We ran r2SCAN on Nb_V in cubic VMo (space group #221) (1 out of 16) and found that its lattice parameter a is 3.068 angstrom, its average distance from the dopant site to its 8 nearest neighbors is 2.693 angstrom and its change in cell volume per atom is 1.088 %.
When Ge_P in rock salt InP (1 out of 16) is calculated with AM05, the density of states within about 0.4 eV of the Fermi energy is 0.497 states/eV per atom.